Simulation summary

rev-vdW-DF2 gives the As_Co defect 0.1 Å beneath the Co/Si-terminated (100) surface of CoSi (remark: this method missed its lab check on pure metals; metastable, as the impurity lies lower away from the site) a segregation energy (from the like site 4.3 Å deep, negative if this site is favored) of -4.06 eV. PBEsol on r2SCAN geometries predicts that Be on Ga's site at the I1 stacking fault on (0001) in GaN [P63mc] (charge -1) (remark: not checked against measurements) has a segregation energy (on the site nearest the fault plane, negative if bound, from the side of the polar fault on which the guest's energy is lower) of 0.077 eV and a segregation energy (on the lowest site near the fault, negative if bound, from the side of the polar fault on which the guest's energy is lower) of 0.003 eV. PBEsol on r2SCAN geometries gives Ni on Cu's site at the extrinsic stacking fault on (111) in Cu [Fm-3m] (remark: not checked against measurements) a segregation energy (on the site nearest the fault plane, negative if bound) of 0.016 eV and a segregation energy (on the lowest site near the fault, negative if bound) of 0.008 eV. PBEsol on r2SCAN geometries gives Mn on Mo's site at the stacking fault on (110) in MoSi2 [No. 139] (R = 1/4[1-11]) (remark: not checked against measurements; the guest's magnetic state differs between sites; this method finds another magnetic state) a segregation energy (on the site nearest the fault plane, negative if bound) of -0.211 eV. r²SCAN gives Te on Ge's site at the extrinsic stacking fault on (111) in Ge [No. 227] (defect charge of 0) (remark: not checked against measurements; the reference site may not be converged; a lower structure may be missing) a segregation energy (on the site nearest the fault plane, negative if bound) of -0.252 eV, a segregation energy (on the lowest site near the fault, negative if bound) of -0.253 eV and a change in the fault energy per 1% of sites (estimated for a dilute random solution) of -17.0 mJ/m². HSE06 on r2SCAN geometries (VASP) predicts that interstitial Cu at the extrinsic stacking fault on (111) in GaAs [No. 216] (defect charge of +1) (remark: not checked against measurements; uncertain by about 0.005 eV from the potential step across the fault) has a segregation energy (on the lowest site in or beside the fault, negative if bound, from the side of the polar fault on which the guest's energy is lower) of 0.035 eV. HSE06 on r2SCAN geometries (VASP) gives As on P's site at the intrinsic stacking fault on (111) in AlP [F-43m] (charge 0) (remark: not checked against measurements) a segregation energy (on the site nearest the fault plane, negative if bound) of -0.004 eV. r²SCAN gives Ni on Ru's site at the I2 stacking fault on (0001) in Ru [No. 194] (remark: not checked against measurements) a segregation energy (on the site nearest the fault plane, negative if bound) of -0.217 eV. r²SCAN predicts that interstitial Na at the intrinsic stacking fault on (111) in ZnTe [No. 216] (defect charge of +1) (remark: not checked against measurements) has a segregation energy (on the lowest site in the fault, negative if bound, from the side of the polar fault on which the guest's energy is lower) of -0.191 eV. r²SCAN predicts that Ti on Si's site at the antiphase boundary on (110) in SiC [F-43m] (after sliding sideways from the ideal structure, charge 0) (remark: not checked against measurements; the reference site may not be converged) has a segregation energy (on the site nearest the fault plane, negative if bound) of 0.424 eV and a segregation energy (on the lowest site near the fault, negative if bound) of -0.366 eV. RPBE on rescaled r2SCAN geometries (VASP) gives interstitial N at the intrinsic stacking fault on (111) in Al [No. 225] (remark: not checked against measurements) a segregation energy (on the lowest site in the fault, negative if bound) of -0.032 eV. HSE06 on r2SCAN geometries (VASP) predicts that interstitial Pt at the extrinsic stacking fault on (111) in Si [Fd-3m] (charge 0) (remark: not checked against measurements) has a segregation energy (on the lowest site in or beside the fault, negative if bound) of -0.188 eV. PBEsol on r2SCAN geometries gives Ga on In's site at the coherent twin boundary on (111) in InAs [No. 216] (rotation twin, q = 0) (remark: not checked against measurements) a segregation energy (on the site nearest the fault plane, negative if bound) of 0.015 eV and a segregation energy (on the lowest site near the fault, negative if bound) of 0.001 eV. RPBE on r2SCAN geometries predicts that Mn on Ir's site at the top of the slip by 1/6[11-2] on (111) in Ir [No. 225] (remark: not checked against measurements) has a segregation energy (on the site nearest the fault plane, negative if bound) of -0.058 eV. RPBE on r2SCAN geometries predicts that Zr on Al's site at the antiphase boundary on (110) in RhAl [No. 221] (shift vector 1/2[1-11], laterally offset from the ideal fault structure) (remark: not checked against measurements) has a segregation energy (on the site nearest the fault plane, negative if bound) of -0.558 eV. RPBE on rescaled r2SCAN geometries (VASP) gives interstitial H at the intrinsic stacking fault on (111) in Au [No. 225] (remark: not checked against measurements) a segregation energy (on the lowest site in the fault, negative if bound) of -0.028 eV. PBEsol on r2SCAN geometries predicts that Ni on Ru's site at the top of the slip by [001] on (110) in RuAl [Pm-3m] (remark: not checked against measurements; the reference site may not be converged; the straight path's top, though a path that relaxes sideways is lower) has a segregation energy (on the site nearest the fault plane, negative if bound) of 0.214 eV and a segregation energy (on the lowest site near the fault, negative if bound) of 0.001 eV. rev-vdW-DF2 gives O in place of one N atom in the top plane of the TiN(100) surface (remark: this method missed its lab check on pure metals; reference state: run without spin, though it may be magnetic) a segregation energy (from the like site 4.3 Å deep, negative if this site is favored) of -0.54 eV. RPBE on rescaled rev-vdW-DF2 geometries predicts that the Hf_Ni defect 0.5 Å beneath the Ni/Si-terminated (111) surface of NiSi (axes chosen so that b < a < c) (remark: the same calculation in rev-vdW-DF2 missed its lab check on pure metals; metastable, as a structure with a displaced host atom lies lower; reference state: metastable, as a structure with a displaced host atom lies lower) has a segregation energy (from the like site 4.0 Å deep, negative if this site is favored) of -1.57 eV. RPBE on rescaled r2SCAN geometries (VASP) gives interstitial B at the intrinsic stacking fault on (111) in Ag [No. 225] (remark: not checked against measurements) a segregation energy (on the lowest site in the fault, negative if bound) of -0.098 eV. r²SCAN predicts that I on O's site at the inversion domain boundary of the type IDB* on (10-10) in ZnO [No. 186] (defect charge of +1) (remark: not checked against measurements) has a segregation energy (on the site nearest the fault plane, negative if bound) of -0.052 eV and a segregation energy (on the lowest site near the fault, negative if bound) of -0.068 eV. PBEsol on r2SCAN geometries gives In on Cd's site at the coherent twin boundary on (111) in CdTe [No. 216] (rotation twin, q = +1) (remark: not checked against measurements) a segregation energy (on the site nearest the fault plane, negative if bound, from the side of the polar fault on which the guest's energy is lower) of 0.005 eV and a segregation energy (on the lowest site near the fault, negative if bound, from the side of the polar fault on which the guest's energy is lower) of 0.001 eV. PBEsol on r2SCAN geometries predicts that O on N's site at the I1 stacking fault on (0001) in AlN [No. 186] (defect charge of +1) (remark: not checked against measurements) has a segregation energy (on the site nearest the fault plane, negative if bound, from the side of the polar fault on which the guest's energy is lower) of 0.208 eV and a segregation energy (on the lowest site near the fault, negative if bound, from the side of the polar fault on which the guest's energy is lower) of 0.009 eV. r²SCAN predicts that Zr on Ga's site at the coherent twin boundary on (111) in GaSb [No. 216] (rotation twin, q = +1) (remark: not checked against measurements) has a segregation energy (on the site nearest the fault plane, negative if bound, from the side of the polar fault on which the guest's energy is lower) of -0.102 eV.